{"compound": "the reaction HCN* → CH* + N* on Si-terminated NbSi2(10-12)", "method": "harmonic transition-state theory on r²SCAN+rVV10//rev-vdW-DF2", "remark": "the same calculation in rev-vdW-DF2 missed its lab check on barriers; the surface itself rearranges; the barrier may be far too high, as the path may not begin at the reactant's lowest pose", "log10 of the backward rate constant in s⁻¹ (300 °C, per site at unit coverages)": -2.6}
{"compound": "Si–O bond hydrolysis of the low-k SiCOH model cluster Si(CH3)2F-OSiH3 in liquid water", "system": "+3 explicit H2O, pure H2O, associative", "method": "r²SCAN-D4/SMD//B3LYP-D4", "remark": "this method missed its lab check", "Gibbs energy of the reactant complex relative to the separated reactants (25 °C) [kJ/mol]": 24.0, "Gibbs energy of the first transition state relative to the separated reactants (Si-O forms and 2 H transfers, 25 °C) [kJ/mol]": 94.6, "Gibbs energy of the intermediate relative to the separated reactants (adduct, 25 °C) [kJ/mol]": 87.0, "Gibbs energy of the product complex relative to the separated reactants (25 °C) [kJ/mol]": 24.6}
{"compound": "InGaZnO4 with an amorphous structure", "system": "O atom (neighbours Ga at 1.89 Å (which has 4 O), Zn at 2.05 Å (3 O), In at 2.18 Å (6 O), Zn at 2.23 Å (4 O); 3.64 Å from the defect) at an O vacancy holding one H (charge +1; as H on metal; the missing O was bonded to 2 Ga and 1 Zn; nearest metals Ga at 1.8 Å, Zn at 2.0 Å, Ga at 2.8 Å, Zn at 3.2 Å and In at 3.3 Å)", "method": "HSE06 ΔSCF on r²SCAN geometries", "remark": "not checked against measurements; a learned potential made the glass; without the cell's charged background, about 0.2 eV higher per unit of positive charge", "core-level O 1s binding-energy shift (relative to its element's mean in the defect-free film) [eV]": 0.36}
{"compound": "the gas-phase dissociative electron attachment e⁻ + TaCl3(OH) → TaCl2(OH)⁻ + Cl", "method": "r²SCAN-D4//ωB97X-D3(BJ)", "remark": "not checked against measurements", "thermochemical threshold energy at 0 K [eV]": 3.54}
{"compound": "adlayer of CO on the Si-terminated (110) surface of Mo5Si3", "system": "surface cell area 1.01 nm²", "method": "RPBE//rev-vdW-DF2", "remark": "not checked against measurements", "mean adsorption energy per adsorbate (negative if bound) (1.0 per nm²) [eV]": -1.22, "mean adsorption energy per adsorbate (negative if bound) (4.0 per nm²) [eV]": -1.05, "mean adsorption energy per adsorbate (negative if bound) (5.0 per nm²) [eV]": -0.92, "mean adsorption energy per adsorbate (negative if bound) (6.0 per nm²) [eV]": -0.83, "mean adsorption energy per adsorbate (negative if bound) (8.0 per nm²) [eV]": -0.70, "mean adsorption energy per adsorbate (negative if bound) (9.9 per nm²) [eV]": -0.53}
{"compound": "niobium arsenide", "space_group": "I4_1md", "system": "isolated 0.59 nm thick (001) slab, at 300 K, transport along the less conducting in-plane <100> axis, 4 atomic planes, top and bottom surfaces differ, upper one terminated by Nb", "method": "RPBE on rescaled r²SCAN geometries", "remark": "not checked against measurements", "ballistic conductance per width [G₀/nm]": 2.76, "ballistic conductance per cross-sectional area [×10¹⁵ S/m²]": 0.360, "ratio to the bulk's ballistic conductance per area": 6.73, "ratio to the bulk's conductivity (at the same constant relaxation time)": 3.91, "share of the ballistic conductance in the majority spin channel [%]": 55}
{"compound": "AlAu", "space_group": "P2_1/m", "system": "Au excess of 0.2 at.%, monoclinic cell setting with β = 92°", "method": "RPBE + dilute-defect thermodynamics", "remark": "the same calculation in r2SCAN missed its lab check on diffusion in compounds; a lower path may exist", "effective activation energy at 300 °C of diffusion by the Au vacancy, formation plus migration (along b) [eV]": 1.91, "effective activation energy at 300 °C of diffusion by the Al antisite-vacancy pair, formation plus migration (along b) [eV]": 3.46, "effective activation energy at 300 °C of diffusion by the Au antisite-vacancy pair, formation plus migration (along b) [eV]": 0.53, "effective activation energy at 300 °C of diffusion by the divacancy, formation plus migration (along b) [eV]": 1.50, "effective activation energy at 300 °C of diffusion by the Al interstitial, formation plus migration (along b) [eV]": 2.35}
{"compound": "zirconia", "space_group": "Pca2_1", "system": "point defect Ti_Zr", "method": "DD-RSH-CAM", "remark": "the carriers may be the host's own; a charge may not be stable; this method missed its lab check", "highest stable charge [e]": 2}
{"compound": "In-N bond-breaking step in wet etching of InN (modeled by the InCl2(H2O)-NH2 cluster) by liquid water", "system": "3 extra explicit H2O, pure water, hydrolysis reaction", "method": "ωB97M-V/SMD//B3LYP-D4", "remark": "this method missed its lab check; the change with temperature is unreliable; the metal has fewer neighbors than in many solids, so may react far more easily than its film; the metal may hold too few waters; ωB97M-V's barriers on metals are below measured ones", "Gibbs energy barrier at 80 °C (largest rise from the reactants or any minimum reached first) [kJ/mol]": 53.2, "log10 of the Eyring rate per bond in s⁻¹ (80 °C, in pure water)": 5.0, "Gibbs energy barrier at 160 °C (largest rise from the reactants or any minimum reached first) [kJ/mol]": 64.8, "log10 of the Eyring rate per bond in s⁻¹ (160 °C, in pure water)": 5.1}
{"compound": "amorphous Si3N4 film surface with NH2 and NH site densities of 4.3 and 4.3 nm⁻², respectively", "system": "reaction [C5H7O2]* + Hf(OtBu)4 → OtBu* + [C5H7O2]Hf(OtBu)3 (Hf(OtBu)4 = tetrakis(tert-butoxo)hafnium) at a full inhibitor layer of acetylacetone (enol) (bound by Hacac + NH2* → C5H7O2* + NH3; 3.4 per nm²), supercell area 1.16 nm², p_gas = 10 Pa", "method": "transition-state theory on ωB97M-V//r²SCAN+rVV10", "remark": "not checked against measurements; crowded by its periodic images; from a constrained structure, not a true saddle; its edge-sharing tetrahedra may be unusually reactive; one patch of a glass that a learned potential made; the slab has a lower form; with estimated vibrations", "Arrhenius activation energy of the reaction from the adsorbed state (250 °C) [eV]": 6.92, "log10 of the rate constant of the reaction from the adsorbed state in s⁻¹ (250 °C)": -56.6}
{"compound": "vacant O site near the interface of orthorhombic-phase Hf0.5Zr0.5O2(100) on amorphous Al2O3", "system": "0.0 Å into the amorphous Al2O3 from interface 1, total charge 0, reaction: among the atoms of the O vacancy + H2, a step that breaks Al-H and Al-H and forms Zr-H and Hf-H", "method": "r2SCAN", "remark": "one path at one site in one model; a more direct path may be much lower; a higher saddle may be missing; more than one step, with one saddle converged; not checked against measurements", "energy of the transition state relative to the neutral site alone and H2 in the gas [eV]": -0.19}
{"compound": "gas-phase dissociation CoMe(CO)3 → Co(CO)3 + CH3", "method": "PBE0-D3(BJ)//ωB97X-D3(BJ)", "remark": "not checked against measurements; the double hybrid and the other functionals disagree; a ground state's spin is unsure", "bond dissociation energy at 0 K [eV]": 1.56}
{"compound": "the reaction CHC* → C2* + H* on Ni(111)", "method": "rev-vdW-DF2", "C-H distance in the transition state (breaking bond) [Å]": 1.46, "magnitude of the transition state's imaginary frequency (rigid slab) [cm-1]": 881, "net Bader charge on the adsorbate in the transition state [e]": -0.84, "zero-point correction to the forward barrier [eV]": -0.17}
{"compound": "reaction Al(C2H5)* → Al* + C2H5* on Al-terminated RuAl(100)", "method": "RPBE//rev-vdW-DF2", "remark": "this method puts whole depositions too far uphill", "reaction energy (each species adsorbed separately) [eV]": -0.33}
{"compound": "c-boron nitride", "system": "point defect Ti_B, charge state +1, free-carrier scattering neglected, defect concentration 1 × 10²⁰ cm⁻³", "method": "PBEsol (partly with r²SCAN force constants) + T-matrix and Boltzmann transport", "remark": "the same calculation in r2SCAN missed its lab check on dopants that give free carriers; the defect's scattering is probably a little low; from a small supercell, whose images affect the defect strongly", "lattice thermal conductivity at 200 K [W/(m K)]": 484, "lattice thermal conductivity at 400 K [W/(m K)]": 297, "lattice thermal conductivity at 600 K [W/(m K)]": 254}
{"compound": "adsorbate-free m-HfO2(-111)", "system": "reaction Hf(acac)3* + Hacac(g) → Hf(acac)4* + H* (on O) at a top Hf atom (originally bonded to 6 O), 1.31 nm² surface cell", "method": "RPBE//r²SCAN+rVV10", "remark": "not checked against measurements; a state may be metastable; crowded by its periodic images", "reaction energy of the ligand's uptake [eV]": 0.65}